[B3LYP-D4/C-PCM with no outer waters] neutral complex [InCl₂(OH)(H₂O)₃] in water, singlet with an octahedral ligand arrangement: minimum In–Cl bond length = 2.459 Å, largest indium–chlorine bond distance = 2.473 Å, In–O distance to the hydroxido ligand = 2.075 Å, shortest In–OH2 bond length = 2.328 Å, greatest indium–oxygen bond length to an aqua ligand = 2.378 Å